First-principles data

ωB97M-V without VV10//ωB97X-D3(BJ) run on gaseous [GaI3]2, name: gallium triiodide dimer (remark: not checked against measurements) finished: mean static electronic polarizability = 39.7 Å³
ωB97M-V without VV10//ωB97X-D3(BJ) run on gaseous WCl5(OiPr), name: pentachloro(isopropoxo)tungsten (remark: not checked against measurements) finished: mean static electronic polarizability = 25.5 Å³
ωB97M-V without VV10//ωB97X-D3(BJ) run on gaseous ZrF(NMe2)2, name: bis(dimethylamido)fluorozirconium (remark: not checked against measurements) finished: mean static electronic polarizability = 18.8 Å³
ωB97M-V without VV10//ωB97X-D3(BJ) run on gaseous SiI, name: iodosilylidyne radical (remark: not checked against measurements) finished: mean static electronic polarizability = 10.6 Å³